With DD-PBE0 on HSE06 geometries, we obtain for a complex of an In atom occupying a Hf lattice site and a F atom occupying an O lattice site in monoclinic hafnium oxide [P2$_1$/c] (charge -1, spin 1/2, on the O site with 3 Hf at a mean 2.08 Å, about C1 symmetry, nucleus: O with 2 Hf at 1.97 to 2.06 Å and 1 In at 2.16 Å, 2.16 Å from the atom with the most spin) (remark: this charge is never the stable one) a ¹⁷O isotropic hyperfine coupling constant of -84.1 MHz, a ¹⁷O anisotropic hfi parameter (A∥ − a)/2 of -6.23 MHz, a ¹⁷O nuclear quadrupole coupling e²Qq/h of -1.50 MHz and a spin-up minus spin-down electron count in the atom's Voronoi cell of 0.053 electrons.